Simulation summary

crystal; case; functional; remark; specific resistance added to the clean boundary's [fΩ m²]; specific resistance [fΩ m²]; mean electron reflection probability [%]; Landauer conductance per area [×10¹⁵ S/m²]
Ni at the Σ9 (114)[1-10] symmetric tilt grain boundary in bcc W; substituting for W, 2.35 solute atoms per nm²; PBEsol + SOC + Landauer transport; "the same calculation in r2SCAN missed its lab check on pure metals' clean boundaries; the functionals differ widely on the added resistance; may not be converged"; -0.070; 1.53; 55.2; 0.3616
Ta at the Σ9 (114)[1-10] symmetric tilt boundary in face-centred cubic Rh; on Rh sites, solute coverage 0.82 atoms/nm²; LAK + Landauer transport; "the same calculation in r2SCAN missed its lab check on pure metals' clean boundaries; may not be converged"; 0.038; 0.437; 51.1; 1.169